DFT results

the reaction NH3* → NH2* + H* on Ru(0001) precovered with 5.9 NH per nm², 1.02 nm² cell
functional: harmonic transition-state theory on rev-vdW-DF2
remark: this method missed its lab check on clean surfaces' barriers; any barrier to entering the layer is left out
log10 γ (reaction probability per gas-phase collision with the surface, no blocking by the layer, 300 °C): -3.7

the reaction Rh(CH2CHCH2)3* → Rh(CH2CHCH2)2(CH2CHCH)* + H* on Rh(111) precovered with 5.7 NH per nm², 1.57 nm² cell
functional: harmonic transition-state theory on RPBE//rev-vdW-DF2
remark: the barrier may be too low, as DFT didn't follow the whole path; any barrier to entering the layer is left out; DFT didn't follow the whole path; may be too fast, as any rise to the separated fragments isn't counted
log10 γ (reaction probability per gas-phase collision with the surface, no blocking by the layer, 300 °C): -25.1

surface reaction MoCl4_ads → MoCl3_ads + Cl_ads on Mo(110) with 10.7 × 10¹⁴ cm⁻² of preadsorbed H, 1.12 nm² cell
functional: harmonic transition-state theory on RPBE//rev-vdW-DF2
remark: may be too fast, as any rise to the separated fragments isn't counted
log10 γ (reaction probability per gas-phase collision with the surface, no blocking by the layer, 300 °C): 0.0

MoSi2(112) surface reaction MoO2Cl2* → MoO2Cl* + Cl* (tetragonal structure, Si-terminated slab, 16.9 at./nm² of preadsorbed Si), 1.24 nm² cell
functional: harmonic transition-state theory on rev-vdW-DF2
remark: this method missed its lab check on clean surfaces' barriers; the layer has a lower arrangement that the search missed; the surface itself rearranges; counts from the reactant's rearranged layer; may be too fast, as any rise to the separated fragments isn't counted
log10 of the reaction probability per gas-surface collision at 300 °C: 0.0

surface reaction O2(ad) → 2 O(ad) on Ir(111) with coadsorbed CH2CHCH2 (2.9 nm⁻²), 1.03 nm² cell
functional: harmonic transition-state theory on r2SCAN+rVV10//rev-vdW-DF2
remark: the same calculation in rev-vdW-DF2 missed its lab check on clean surfaces' barriers; any barrier to entering the layer is left out
log10 γ (reaction probability per gas-phase collision with the surface, no blocking by the layer, 300 °C): 0.0

the reaction RuCp2* → Ru(cyclo[CCHCHCHCH])(Cp)* + H* on Al-terminated RuAl(100) precovered with 22.3 Ru per nm², 1.61 nm² cell
functional: harmonic transition-state theory on r2SCAN+rVV10//rev-vdW-DF2
remark: the same calculation in rev-vdW-DF2 missed its lab check on clean surfaces' barriers; the barrier may be far too high, as the path may not begin at the reactant's lowest pose; the program warned about an electronic state; the search may have missed a lower arrangement of the layer; may be too fast, as any rise to the separated fragments isn't counted
log10 of the reaction probability per gas-surface collision at 300 °C: 0.0

reaction HI* → H* + I* on Al-terminated θ-CuAl2(001) precovered with 10.9 F per nm², 1.46 nm² cell
functional: harmonic transition-state theory on RPBE//rev-vdW-DF2
remark: the layer has a lower arrangement that the search missed; the surface itself rearranges; counts from the reactant's rearranged layer; the top may be too high, as its layer is in a higher form than the reactant's; the search may have missed a lower arrangement of the layer; may include a further rebuilding of the surface; any barrier to entering the layer is left out; only an estimate, as no saddle converged
log10 γ (reaction probability per gas-phase collision with the surface, no blocking by the layer, 300 °C): -7.4